Relaxed structures from a DFT study of the ligand transfer F* + Al(C2H5)3 → C2H5* + AlF(C2H5)2, which hands C2H5 to a top Hf atom (originally bonded to 5 F and 3 O) on fluorinated monoclinic HfO2(-111), with 18.3 F per nm²

They can include metastable forms and reference structures, such as a clean host or a free molecule. Learned potentials proposed many of the starting structures, and made any amorphous part.

A slab (AlC6F48H15Hf36O48), relaxed in r2SCAN+rVV10 with the first 48 atoms held:
154
Lattice="11.8704 0 0 -4.9449 11.0328 0 0 0 30" pbc="T T F"
F 9.338 1.95 6.002
F 3.736 5.632 6
F -1.868 9.308 6
F 6.496 1.331 6.55
F 0.893 5.012 6.549
F 7.156 8.689 6.55
F 2.478 2.904 6.79
F 8.741 6.584 6.793
F 3.136 10.257 6.793
F -0.059 2.375 6.91
F 6.208 6.051 6.912
F 0.603 9.726 6.913
F 7.902 3.656 7.112
F 2.297 7.333 7.113
F -3.308 11.009 7.113
F 10.588 0.273 7.436
F 4.982 3.952 7.436
F -0.624 7.63 7.437
O 4.238 0.622 7.831
Hf 9.644 2.478 7.787
O -1.368 4.301 7.831
Hf 4.039 6.155 7.787
O 4.898 7.978 7.832
Hf -1.566 9.832 7.787
Hf 6.326 0.195 8.047
Hf 0.721 3.875 8.045
Hf 6.986 7.552 8.046
Hf 3.796 2.488 8.232
Hf -1.809 6.166 8.234
Hf 4.457 9.844 8.233
F 8.348 0.873 8.5
F 2.743 4.551 8.499
F -2.862 8.229 8.502
Hf 0.484 0.349 8.714
Hf 6.749 4.027 8.713
Hf 1.143 7.705 8.713
F 1.806 2.053 8.871
O 5.873 2.157 8.941
F 8.072 5.729 8.873
O 0.267 5.835 8.941
F 2.467 9.407 8.875
O 6.533 9.512 8.942
O -0.677 2.062 9.205
O 5.588 5.74 9.205
O -0.017 9.419 9.206
O 8.494 3.226 9.455
O 2.889 6.904 9.455
O -2.716 10.583 9.456
O 3.816 2.929 10.162
O -1.797 6.583 10.193
O 4.477 10.259 10.175
O 6.601 0.207 10.478
O 0.993 3.892 10.498
O 7.284 7.562 10.524
O 0.217 0.238 10.819
O 6.482 3.938 10.82
O 0.867 7.61 10.821
Hf 5.491 1.981 11.097
Hf -0.106 5.662 11.132
Hf 6.152 9.331 11.115
O 4.196 0.42 11.231
Hf -0.289 2.312 11.281
O -1.392 4.096 11.298
Hf 5.988 6.001 11.318
O 4.868 7.779 11.256
Hf 0.371 9.677 11.295
O 9.623 1.683 11.506
Hf 8.528 3.47 11.502
Hf 2.928 7.155 11.513
Hf -2.667 10.826 11.482
O 4.044 5.372 11.553
O -1.579 9.033 11.553
Hf 8.365 0.123 11.713
Hf 2.762 3.812 11.713
Hf -2.83 7.44 11.771
O 1.778 1.844 11.955
O 8.041 5.514 12.033
O 2.418 9.217 11.973
O 7.225 1.897 12.332
O 1.658 5.601 12.347
O -3.957 9.246 12.392
O 4.409 2.825 12.638
O -1.18 6.515 12.714
O 5.122 10.227 12.666
O -0.273 2.463 13.321
O 0.433 10.05 13.332
O 6.058 6.337 13.355
O 2.579 0 13.594
O 8.825 3.616 13.584
O 3.283 7.445 13.603
O 2.345 3.615 13.83
F 0.806 7.481 13.938
O 3.04 11.004 13.851
Hf 1.473 1.763 14.041
F 6.329 3.756 13.97
O -3.227 7.268 13.979
Hf 7.729 5.385 14.133
Hf 2.139 9.16 14.062
F 0.158 0.025 14.175
F -0.013 4.847 14.32
F 5.493 1.336 14.429
F 6.2 8.705 14.486
Hf -3.546 9.294 14.533
Hf 7.571 1.984 14.599
Hf 4.358 3.321 14.626
Hf 1.984 5.617 14.712
Hf -1.103 6.974 14.734
Hf 5.054 10.693 14.673
O 4.055 5.24 14.781
O -1.524 8.892 14.772
O 9.58 1.562 14.967
Hf -1.379 3.335 15.014
Hf 4.87 7.061 15.053
Hf -0.728 10.732 15.056
F -2.253 5.317 15.203
F 3.204 1.755 15.343
F 3.848 9.185 15.373
F 0.41 2.267 15.674
F 6.611 5.928 15.709
F 0.984 9.514 15.681
F 8.014 3.597 15.797
F 2.82 7.039 15.934
F -2.861 10.669 15.899
F 0.418 6.442 15.986
F 7.31 0.969 16.193
F 5.379 3.124 16.238
F 2.038 4.401 16.199
F 7.89 8.416 16.329
F 5.959 10.501 16.349
F -1.85 7.187 16.691
F 4.488 0.107 16.871
F 5.179 7.556 16.854
C -1.283 3.628 17.187
H -0.294 4.07 17.385
H 9.845 4.382 17.47
H 11.134 1.604 17.826
Al -3.139 7.757 17.838
H 9.406 1.943 17.915
H 7.775 5.366 17.854
C 10.4 2.378 18.055
H -0.255 8.782 18.422
H -2.398 10.155 18.352
C 7.824 6.198 18.564
H 6.777 6.458 18.759
C -2.361 9.199 18.882
H 10.5 2.612 19.118
C -0.907 8.896 19.292
H -2.348 5.392 19.698
H -2.968 9.346 19.784
C 8.494 5.725 19.867
H -0.832 7.971 19.871
H -0.48 9.695 19.903
H 7.958 4.888 20.321
H 8.538 6.523 20.613

A slab (AlC6F48H15Hf36O48), relaxed in r2SCAN+rVV10 with the first 48 atoms held:
154
Lattice="11.8704 0 0 -4.9449 11.0328 0 0 0 30" pbc="T T F"
F 9.338 1.95 6.002
F 3.736 5.632 6
F -1.868 9.308 6
F 6.496 1.331 6.55
F 0.893 5.012 6.549
F 7.156 8.689 6.55
F 2.478 2.904 6.79
F 8.741 6.584 6.793
F 3.136 10.257 6.793
F -0.059 2.375 6.91
F 6.208 6.051 6.912
F 0.603 9.726 6.913
F 7.902 3.656 7.112
F 2.297 7.333 7.113
F -3.308 11.009 7.113
F 10.588 0.273 7.436
F 4.982 3.952 7.436
F -0.624 7.63 7.437
O 4.238 0.622 7.831
Hf 9.644 2.478 7.787
O -1.368 4.301 7.831
Hf 4.039 6.155 7.787
O 4.898 7.978 7.832
Hf -1.566 9.832 7.787
Hf 6.326 0.195 8.047
Hf 0.721 3.875 8.045
Hf 6.986 7.552 8.046
Hf 3.796 2.488 8.232
Hf -1.809 6.166 8.234
Hf 4.457 9.844 8.233
F 8.348 0.873 8.5
F 2.743 4.551 8.499
F -2.862 8.229 8.502
Hf 0.484 0.349 8.714
Hf 6.749 4.027 8.713
Hf 1.143 7.705 8.713
F 1.806 2.053 8.871
O 5.873 2.157 8.941
F 8.072 5.729 8.873
O 0.267 5.835 8.941
F 2.467 9.407 8.875
O 6.533 9.512 8.942
O -0.677 2.062 9.205
O 5.588 5.74 9.205
O -0.017 9.419 9.206
O 8.494 3.226 9.455
O 2.889 6.904 9.455
O -2.716 10.583 9.456
O 3.807 2.909 10.189
O -1.79 6.579 10.18
O 4.478 10.281 10.162
O 6.597 0.213 10.489
O 1.02 3.884 10.528
O 7.263 7.565 10.484
O 0.217 0.257 10.823
O 6.472 3.936 10.82
O 0.876 7.591 10.818
Hf 5.496 1.986 11.125
Hf -0.113 5.652 11.119
Hf 6.154 9.336 11.1
O 4.854 7.778 11.234
O 4.214 0.415 11.29
Hf -0.274 2.322 11.329
O -1.394 4.101 11.263
Hf 5.977 6.001 11.296
Hf 0.367 9.665 11.273
Hf 8.534 3.482 11.513
Hf 2.937 7.146 11.482
O -1.587 9.034 11.501
Hf -2.681 10.824 11.503
O 9.647 1.696 11.551
O 4.024 5.357 11.553
Hf 8.366 0.138 11.702
Hf -2.845 7.474 11.724
Hf 2.771 3.761 11.77
O 1.79 1.827 12.035
O 8.023 5.545 11.975
O 2.423 9.201 11.956
O 7.257 1.924 12.336
O -3.979 9.253 12.342
O 1.645 5.571 12.402
O 5.066 10.186 12.636
O 4.419 2.834 12.701
O -1.131 6.549 12.679
O 6.046 6.381 13.332
O 0.361 9.811 13.327
O -0.187 2.642 13.354
O 8.857 3.76 13.589
O 3.231 7.365 13.596
O -2.347 10.967 13.591
O 2.999 10.972 13.809
F 6.387 3.808 13.92
O -3.217 7.319 13.867
F 0.067 0.08 13.958
O 2.38 3.591 13.981
Hf 2.134 9.125 14.035
Hf 1.462 1.709 14.144
Hf 7.741 5.469 14.07
F 0.824 7.379 14.229
F 5.577 1.156 14.266
F 6.149 8.699 14.416
F -0.057 5.019 14.547
Hf 2.073 5.612 14.541
Hf -3.649 9.343 14.617
Hf 5.011 10.696 14.619
Hf 7.573 1.948 14.672
Hf 4.495 3.295 14.719
O 4.089 5.218 14.738
Hf -1.211 7.021 14.685
O 9.648 1.583 14.774
Hf 4.884 7.06 15.049
O -1.638 8.92 15.002
Hf -0.705 10.681 14.995
Hf -1.42 3.398 15.088
F 3.348 1.652 15.225
F 3.856 9.126 15.333
F -2.396 5.486 15.37
F 0.373 2.317 15.721
F 6.576 5.824 15.684
F 1.063 9.628 15.67
F -3.231 10.979 15.789
F 8.326 3.426 15.875
F 2.794 6.975 15.915
F 6.003 2.71 15.955
F 7.644 0.722 16.159
F 7.957 8.318 16.199
F 6.047 10.476 16.22
F 1.68 4.74 16.355
F -0.364 6.817 16.392
F 3.837 3.574 16.701
F 5.203 7.527 16.844
F -0.628 11.028 16.848
C -1.299 3.639 17.277
H -0.284 3.933 17.562
H -1.965 4.447 17.598
H 10.821 1.497 17.713
H 9.152 2.058 17.806
Al 2.593 4.138 17.873
H 1.167 1.986 18.033
C 10.188 2.339 18.003
H 1.466 7.036 18.279
H 3.894 6.297 18.373
C 1.849 2.536 18.686
H 2.701 1.856 18.831
C 3.114 5.717 18.872
H 10.286 2.444 19.086
C 1.915 6.632 19.188
H 1.125 6.098 19.724
H 3.567 5.377 19.813
H 2.205 7.481 19.811
H 0.324 3.477 19.948
C 1.182 2.807 20.044
H 0.824 1.889 20.517
H 1.875 3.282 20.743

A slab (C2F47H5Hf36O48), relaxed in r2SCAN+rVV10 with the first 48 atoms held:
138
Lattice="11.8704 0 0 -4.9449 11.0328 0 0 0 30" pbc="T T F"
F 9.338 1.95 6.002
F 3.736 5.632 6
F -1.868 9.308 6
F 6.496 1.331 6.55
F 0.893 5.012 6.549
F 7.156 8.689 6.55
F 2.478 2.904 6.79
F 8.741 6.584 6.793
F 3.136 10.257 6.793
F -0.059 2.375 6.91
F 6.208 6.051 6.912
F 0.603 9.726 6.913
F 7.902 3.656 7.112
F 2.297 7.333 7.113
F -3.308 11.009 7.113
F 10.588 0.273 7.436
F 4.982 3.952 7.436
F -0.624 7.63 7.437
O 4.238 0.622 7.831
Hf 9.644 2.478 7.787
O -1.368 4.301 7.831
Hf 4.039 6.155 7.787
O 4.898 7.978 7.832
Hf -1.566 9.832 7.787
Hf 6.326 0.195 8.047
Hf 0.721 3.875 8.045
Hf 6.986 7.552 8.046
Hf 3.796 2.488 8.232
Hf -1.809 6.166 8.234
Hf 4.457 9.844 8.233
F 8.348 0.873 8.5
F 2.743 4.551 8.499
F -2.862 8.229 8.502
Hf 0.484 0.349 8.714
Hf 6.749 4.027 8.713
Hf 1.143 7.705 8.713
F 1.806 2.053 8.871
O 5.873 2.157 8.941
F 8.072 5.729 8.873
O 0.267 5.835 8.941
F 2.467 9.407 8.875
O 6.533 9.512 8.942
O -0.677 2.062 9.205
O 5.588 5.74 9.205
O -0.017 9.419 9.206
O 8.494 3.226 9.455
O 2.889 6.904 9.455
O -2.716 10.583 9.456
O 3.813 2.915 10.169
O -1.794 6.586 10.171
O 4.47 10.269 10.176
O 6.604 0.206 10.489
O 0.998 3.875 10.479
O 7.262 7.565 10.484
O 0.214 0.248 10.82
O 6.476 3.93 10.818
O 0.871 7.605 10.816
Hf 5.506 1.973 11.09
Hf -0.095 5.643 11.084
Hf 6.15 9.337 11.106
O 4.209 0.419 11.267
Hf -0.294 2.307 11.301
O -1.391 4.096 11.277
Hf 5.974 5.996 11.302
O 4.865 7.777 11.261
Hf 0.37 9.667 11.299
O 9.624 1.689 11.527
Hf 8.529 3.477 11.517
O 4.032 5.361 11.55
Hf 2.925 7.148 11.513
O -1.583 9.034 11.536
Hf -2.675 10.825 11.505
Hf 8.356 0.129 11.731
Hf 2.741 3.803 11.714
Hf -2.866 7.472 11.706
O 1.777 1.843 11.987
O 8.019 5.538 11.988
O 2.42 9.205 11.986
O 7.239 1.909 12.348
O 1.64 5.576 12.333
O -3.97 9.254 12.355
O 4.421 2.853 12.635
O -1.163 6.529 12.63
O 5.104 10.228 12.66
O -0.26 2.502 13.343
O 0.389 9.915 13.349
O 6.026 6.302 13.358
O 2.618 0.008 13.612
O 8.874 3.742 13.598
O 3.297 7.398 13.605
O 2.36 3.616 13.86
F 6.387 3.768 13.922
O -3.209 7.285 13.859
F 0.83 7.404 13.94
O 3.006 10.978 13.861
F 0.157 0.019 14.097
Hf 1.468 1.752 14.082
Hf 7.742 5.437 14.102
Hf 2.14 9.118 14.08
F 5.479 1.224 14.315
F -0.093 4.873 14.332
F 6.166 8.657 14.433
Hf 4.416 3.292 14.572
Hf -1.143 6.954 14.562
Hf 5.052 10.677 14.643
Hf 7.503 1.943 14.716
Hf 1.94 5.589 14.737
Hf -3.613 9.259 14.656
O 9.562 1.542 14.922
O 4.021 5.179 14.925
Hf 4.858 7.017 15.05
O -1.562 8.826 14.95
Hf -1.436 3.337 15.073
Hf -0.747 10.671 15.055
F 3.243 1.803 15.367
F -2.323 5.489 15.38
F 3.87 9.162 15.374
F 0.365 2.231 15.696
F 6.602 5.844 15.704
F 0.997 9.504 15.692
F 8.214 3.478 15.863
F 2.698 7.066 15.908
F -2.903 10.716 15.909
F 5.725 2.887 16.014
F 0.16 6.531 16.02
F 7.354 0.81 16.229
F 7.978 8.221 16.218
F 6.097 10.432 16.246
F 1.817 4.463 16.258
F 4.497 0.141 16.846
F 5.119 7.473 16.858
C -1.261 3.646 17.24
H -0.246 4.005 17.45
H -1.953 4.428 17.568
H 11.023 1.555 17.771
H 9.319 2.001 17.896
C 10.341 2.362 18.043
H 10.462 2.534 19.116
